DFT results

At the ωB97M-V//r2SCAN+rVV10 level, the reaction C4H7O2* + H* → C3H8 + CO2* at a full inhibitor layer of butanoic acid (bound by nPrCOOH + OH* → C4H7O2* + H2O; 3.4 per nm²) on amorphous SiO2 with 4.1 OH per nm² (1.45 nm² cell) (remark: r2SCAN+rVV10 missed its lab check on layers' densities and losses; one patch of a glass that a learned potential made; the slab has a lower form) shows an energy change of reaction, with the gaseous product released from the surface of 1.94 eV.
According to PBE0-D3(BJ), gaseous Rh(CH2CHCHCH2)Cp has a distance from the Rh centre to the nearest C ligand atom of 2.091 Å, a longest Rh-C bond length from the central atom to a ligand of 2.263 Å, an intrinsic atomic orbital charge of the central Rh atom of 0.71 e and a Bader atomic charge at the Rh centre of 0.49 e.